At the LAK on r²SCAN geometries level, an O atom (bonded to 1 Ga and 2 Zn; 2.29 Å from the defect) at interstitial H (charge +1; as a hydroxyl; nearest metals Zn at 2.3 Å, Ga at 2.4 Å, Zn at 2.8 Å, Zn at 2.9 Å and Zn at 3.1 Å) in amorphous InGaZnO4 of low density (5.53 g/cm³) (remark: such values missed their lab check; a learned potential made the glass) shows a C_Q(¹⁷O) of -3.65 MHz.